According to r2SCAN meta-GGA, the Ti_Hf-In_Hf complex in monoclinic hafnium(IV) oxide (charge -1, atom: O with 1 Ti at 1.83 Å, 1 Hf at 2.16 Å and 1 In at 2.17 Å, 1.8 Å from the defect) has a ground-state partial charge on oxygen from Bader analysis of -1.19 e and a Bader charge difference Δq of O (defective minus pristine crystal) of 0.10 e.